Calculated properties

Formula; Space group; System; Theory; Remark; Result
H-covered Pt(111) at a coverage of 7.5 H atoms/nm², starting from the clean surface; -; lateral cell area of 0.80 nm²; r2SCAN+rVV10; "from a provisional projection; r2SCAN+rVV10's magnetism here may be an artefact"; "mean ICOHP of the intact back bonds to Pt before the modification (surface Pt bonded to 1 H of the added atoms) -1.08 eV; mean ICOHP of the intact back bonds to Pt after the modification (surface Pt bonded to 1 H of the added atoms) -0.99 eV"
amorphous In-Zn mixed oxide with a molar In-to-Zn ratio of 1:3; -; "In atom (bonded to 5 O and 1 H; to 6 O without the defect; 1.93 Å from the defect) at an O vacancy holding one H (charge +1; as H on metal; the missing O was bonded to 2 In and 2 Zn; nearest metals In at 2.1 Å, Zn at 2.2 Å, In at 2.5 Å, Zn at 2.7 Å and Zn at 2.7 Å)"; r²SCAN; "not checked against measurements; a learned potential made the glass; without the cell's charged background, about 0.2 eV higher per unit of positive charge; with the core hole its sign may differ"; "initial-state In 1s binding-energy shift (relative to its element's mean in the defect-free film) 0.28 eV; initial-state In 1s binding-energy shift (relative to the same atom without the defect) 0.34 eV"
cobalt aluminide (CoAl); No. 221; free-standing (110) slab, 0.8 nm thick,, 4 atomic layers thick, top surface covered by an ordered nitrogen overlayer at 8.9 atoms nm⁻², T = 300 K, current ∥ [001]; RPBE on rescaled PBEsol geometries; not checked against measurements; "ballistic conductance per width (Fermi level shifted by -0.2 eV) 7.27 G₀/nm; ballistic conductance per width (Fermi level shifted by -0.1 eV) 4.53 G₀/nm; ballistic conductance per width (Fermi level shifted by +0.1 eV) 5.37 G₀/nm; ballistic conductance per width (Fermi level shifted by +0.2 eV) 5.39 G₀/nm"
L12-ordered CuAu₃; -; cell and coordinates from the r²SCAN meta-GGA; r2SCAN + spin-orbit coupling + Boltzmann transport with a constant mean free path; the same calculation in r2SCAN missed its lab check; "apparent carrier density from the size of the mean Hall coefficient at 295 K 8.39 ×10²² cm⁻³; Hall mobility at 295 K per nm of mean free path 0.673 cm²/(V s)"
NaCl-type lutetium monosulfide; -; -; RPBE; not checked against measurements; "Fermi surface area summed over both spins 31.5 Å⁻²; mean Fermi velocity 9.63 ×10⁵ m/s; density of states at the Fermi level 0.454 states/(eV atom)"
non-crystalline Si₃N₄ with 4.3 surface NH₂ and 4.3 surface NH per square nanometer; -; "reaction N-H* + Hf(NMe2)4 → N-Hf(NMe2)3* + HNMe2 (Hf(NMe2)4 = tetrakis(dimethylamido)hafnium) at a full inhibitor layer of HCOOH (bound by HCOOH + NH2* → CHO2* + NH3; 4.3 per nm²), less one molecule per cell,, lateral cell area: 1.16 nm²"; r2SCAN+rVV10; "an unconfirmed saddle; one patch of a glass that a learned potential made; the slab has a lower form"; "reacting H-N distance at the transition state (shortest of 4) 1.01 Å; reacting H-N distance at the transition state (longest of 4) 3.47 Å; reacting Hf-N distance at the transition state (shorter of two) 2.29 Å; reacting Hf-N distance at the transition state (longer of two) 2.78 Å"
pyrrole adsorbed on amorphous SiO2 with 4.1 F per nm²; -; 0.69 intact molecules per nm²; r2SCAN+rVV10; "one small patch, and a learned potential made the glass; the surface is metastable, as it has a lower form"; "deformation energy of the surface 0.04 eV; deformation energy of the adsorbate 0.01 eV; interaction energy of the deformed adsorbate and surface -0.55 eV; nonlocal dispersion term of the adsorption energy -0.29 eV"
gaseous GaH3(OMe2); -; name: (dimethyl ether)trihydridogallium; PBE0-D3(BJ)//ωB97X-D3(BJ); not checked against measurements; "vertical ionization energy 9.81 eV; adiabatic ionization energy 8.75 eV"
O-site F dopant in amorphous InGaZnO (In/Ga/Zn = 2/2/1); -; O site, d(In–O) = 2.04, 2.06, 2.07 Å in the defect-free cell; HSE06 (relaxed in HSE06); "a learned potential made the glass; not checked against measurements; one site in one model"; transition level below conduction band (+1/-1) -0.62 eV
the gas-phase dissociative electron attachment e⁻ + GeMe2Br2 → GeMeBr2⁻ + CH3; -; -; r2SCAN-D4//ωB97X-D3(BJ); not checked against measurements; thermochemical threshold energy at 0 K 0.15 eV
alpha-quartz germanium dioxide; No. 152; Ru atom occupying a Ge lattice site; DD-RSH-CAM; "less sure for a partly filled d or f shell; the host's gap may be too wide"; "transition level above valence band (+2/+1) 2.79 eV; transition level below conduction band (+2/+1) 5.87 eV; transition level above valence band (+1/0) 4.02 eV; transition level below conduction band (+1/0) 4.64 eV; transition level above valence band (0/-1) 6.23 eV; transition level below conduction band (0/-1) 2.43 eV"
Fe; Im-3m; N migration by the interstitial mechanism, ferromagnetic, under 1 bar each of NH3 and H2, as if the solution stayed dilute and no compound formed; r2SCAN + harmonic transition-state theory on rescaled RPBE geometries and vibrations; "the same calculation in RPBE missed its lab check on diffusivities; this functional tends to overestimate metals' moments; beyond the dilute limit, so only a formal value"; "log10 of the permeability in atoms/(m s) (400 °C) 13.9; log10 of the permeability in atoms/(m s) (800 °C) 17.8"
clean (001) surface of silicon with 2×1 periodicity; -; reaction SiHCl3(g) → SiCl3* + H* (dissociative adsorption) at the two atoms of one dimer (bare Ge and bare Ge), 2.36 nm² slab cell; transition-state theory on rev-vdW-DF2//r2SCAN+rVV10; r2SCAN+rVV10 missed its lab check on barriers; "log10 of the rate of crossing the barrier in s⁻¹ (from the gas at 1 Torr, per free site, 400 °C) -0.7; log10 of the rate of crossing the barrier in s⁻¹ (from the gas at 1 Torr, per free site, 600 °C) -0.2; log10 of the rate of crossing the barrier in s⁻¹ (from the gas at 1 Torr, per free site, 800 °C) 0.1; log10 of the rate of crossing the barrier in s⁻¹ (from the gas at 1 Torr, per free site, 1000 °C) 0.4; log10 of the rate constant of crossing the barrier in s⁻¹ (from the adsorbed state, 400 °C) 7.3; log10 of the rate constant of crossing the barrier in s⁻¹ (from the adsorbed state, 600 °C) 8.3"
amorphous Al₂O₃ surface with an OH density of 7.2 nm⁻²; -; "reaction C4H11O3Si* + H* → Si(nBu)(OH)3 at a full inhibitor layer of butyltrihydroxysilane (bound by Si(nBu)(OH)3 + OH* → SiC4H11O3* + H2O; 3.6 per nm²), lateral cell area: 1.11 nm²"; transition-state theory on optB88-vdW//r2SCAN+rVV10; "r2SCAN+rVV10 missed its lab check on layers' densities and losses; one patch of a glass that a learned potential made; the slab has a lower form; with estimated vibrations"; "log10 of the net rate per site in s⁻¹, ignoring competing reactions (150 °C) -15.7; log10 of the net rate per site in s⁻¹, ignoring competing reactions (250 °C) -9.0; log10 of the net rate per site in s⁻¹, ignoring competing reactions (350 °C) -4.5; log10 of the net rate per site in s⁻¹, ignoring competing reactions (450 °C) -1.3"
glassy TiO₂; -; reaction Ti-O + HF → Ti-F + H-O of one molecule with one Ti-O bond, one scissile bond of 1.88 Å selected for a low-lying transition state, with 6 O around the target Ti and 3 Ti around the leaving O, whose other bonds are at 94° and 131° to it; r2SCAN on r2SCAN+rVV10 geometries; "not checked against measurements; a learned potential made the glass; the search is unsure in glasses with a metal"; energy of the molecule beside the bond before it reacts (relative to the free gas and the empty glass) -0.20 eV
F on O's site in amorphous In-Ga oxide (In:Ga = 1:1); -; at an O site originally bonded to Ga at 1.85 Å, Ga at 1.88 Å, Ga at 2.04 Å; HISS; "a learned potential made the glass; not checked against measurements; one site in one model; includes a lasting rearrangement of the glass"; transition level below conduction band (+1/-1) -1.10 eV
low-density amorphous InGaZnO₄ (5.24 g/cm³); -; "In atom (neighbours O at 2.02, 2.05, 2.06 and 2.14 Å; nearest metal Zn at 3.15 Å; 2.72 Å from the defect) at interstitial H (charge 0; as H on metal; nearest metals Zn at 1.8 Å, In at 2.4 Å, Zn at 2.6 Å, In at 2.7 Å and Zn at 2.8 Å)"; r²SCAN; "a learned potential made the glass; the structure isn't a minimum in HSE06; this form is never the stable one in HSE06"; "net s spin on the atom (in its PAW sphere) -0.003 electrons; net p spin on the atom (in its PAW sphere) -0.004 electrons; net d spin on the atom (in its PAW sphere) 0.000 electrons"
lone Ru adatom at an A step (square microfacet) of Ru(0001), with Ti at every third step-edge site; -; -; RPBE; "the same calculation in r2SCAN+rVV10 missed its lab check on barriers; the adatom is metastable, as it's lower once it enters or rearranges the surface; the added element's arrangement is assumed"; "hopping barrier on the upper terrace 0.713 eV; hopping barrier along the step's foot 1.092 eV; barrier for descending the step by a hop, from its upper edge 1.019 eV; Ehrlich-Schwoebel barrier by a hop (descent saddle less terrace saddle) 0.328 eV; barrier for descending the step by exchange, from its upper edge 0.410 eV; Ehrlich-Schwoebel barrier by exchange (descent saddle less terrace saddle) -0.281 eV"
SiH3(NMe2) adsorbed on hydroxylated monoclinic HfO2(-111), with 2.3 terminal OH and 2.3 bridging OH per nm²; -; 0.76 intact molecules per nm²; r2SCAN+rVV10; not checked against measurements; adsorption energy (negative if bound) -1.53 eV
boron nitride (BN); No. 216; under [110] uniaxial tensile stress; GGA-PBEsol; past the first instability in r2SCAN; "true tensile stress (at 15% tensile strain) 80.9 GPa; true tensile stress (at 17.5% tensile strain) 85.7 GPa; true tensile stress (at 20% tensile strain) 88.5 GPa; true tensile stress (at 22.5% tensile strain) 89.4 GPa; true tensile stress (at 25% tensile strain) 88.8 GPa; true tensile stress (at 27.5% tensile strain) 86.5 GPa"
dissociation of adsorbed CH₃O into HCHO* and H* on Al-terminated RuAl(100); -; -; r2SCAN+rVV10//rev-vdW-DF2; not checked against measurements; reaction energy (each species adsorbed separately) 0.86 eV
oxidation of the Si–Ge bond in the SiGe cluster model SiH(GeH₃)(SiH₃)-GeH₃ by H₂O₂ in aqueous solution; -; reactants plus 3 explicit H2O, etchant conc. 1 M, multistep oxidative route; PBE0-D3(BJ)/SMD//B3LYP-D4; "this method missed its lab check; in ωB97M-V/SMD it lies below a neighboring minimum, so is no barrier from that side"; Gibbs energy of the first transition state relative to the separated reactants (Si-O forms and 2 H transfers, 25 °C) 100.1 kJ/mol
gaseous AlH(NMe2)⁻; -; singlet, anion of: (dimethylamido)hydridoaluminium; ωB97X-D3(BJ); -; "Hirshfeld charge on the Al atom -0.27 e; Hirshfeld charge on the lone H on the central Al -0.26 e; Hirshfeld charge on the dimethylamido ligand -0.47 e"
gas-phase AlF₂(NH₂) fragmenting into AlF(NH₂) and atomic fluorine; -; -; B2GP-PLYP-D3(BJ)//ωB97X-D3(BJ); not checked against measurements; bond dissociation energy at 0 K 6.74 eV